First-principles data

## InAlS3(10-10) surface (space group P6_3/mmc, no. 194), 10.2 Å thick film
HSE06@PBE results
VBM depth below vacuum: 6.37 eV

## chalcopyrite CuGaSe2 (space group I-42d), (110) surface, 7.9 Å film
GGA-PBEsol results
mean nearest-neighbor separation: 2.361 Å
z_max − z_min of the slab's atomic positions: 6.671 Å
minimum atomic pair distance r_min: 2.309 Å

## As3PNb4O16 (space group P1)
GGA-PBEsol results
average distance from P to its 3 nearest neighbors: 1.681 Å

## IrPdSi2(100) surface (space group Pmn2_1, no. 31), 3.5 Å thick film
r2SCAN meta-GGA results
remark: doubtful: it includes the strain energy of another functional's geometry
surface energy σ: 1.52 J/m2